r2SCAN meta-GGA predicts that Ce3W2N6 (space group I4/mmm) has a net spin moment of 0.00 Bohr magnetons per atom. r2SCAN meta-GGA gives Cu$_{6}$LaGe$_{2}$ (space group P4/mmm) (remark: metallic, and in good metals electrons carry most of the heat) a Pugh's ratio B/G of 2.20, a longitudinal acoustic velocity of 4.75 km s⁻¹, a transverse elastic wave velocity v$_{t}$ of 2.53 km s⁻¹, a Debye velocity of 2.82 km s⁻¹, a Debye temperature θ$_{D}$ of 339 K and a κ$_{L}$,min of 0.89 W/m-K.